DFT results

1. RhAl₃ [P4₂/mnm], Ge on the Al site (2-fold site), on 1 of 24 sublattice sites: HISS electronic density of states near the Fermi level (within about 0.4 eV) 0.166 states/eV per atom
2. CrCu₈ [I4/mmm], (100)-oriented surface, thickness t = 7.6 Å: HSE06 hybrid DFT computed band gap 0.0 eV
3. Ta₂GaC [R3m]: SevenNet-0 (machine-learned potential) C44 54.05 GPa, VRH Poisson's ratio 0.365
4. TaCr₂ [Fd3̄m], Re on the Ta site, on 1 of 8 sublattice sites: TM (remark: doubtful: it includes the strain energy of another functional's geometry) substitution energy E_sub 0.8 eV